Q: What does ωB97X-D3(BJ) give for the gas-phase oxidative addition Ru(Me-amd)2(CO) + SiH2Cl2 → RuH(Me-amd)2(SiHCl2)(CO) (Me-amd: N,N'-dimethylacetamidinate)?
A: The Hirshfeld charge on the Ru in the first reactant is 0.47 e, the Si-H distance (reacting bond in the second reactant) is 1.47 Å, the Si-H Mayer bond order (reacting bond in the second reactant) is 0.94 and the Hirshfeld charge on the Si in the second reactant is 0.35 e.

Q: What does ωB97X-V give for the gas-phase oxidative addition Ru(cymene) + PH3 → RuH(cymene)(PH2) (cymene: p-cymene)?
A: The Hirshfeld charge on the Ru in the first reactant is 0.19 e.

Q: What does ωB97X-V give for the gas-phase oxidative addition Ru(PhEt) + H2S → RuH(PhEt)(SH) (PhEt: ethylbenzene)?
A: The Hirshfeld charge on the Ru in the first reactant is 0.20 e.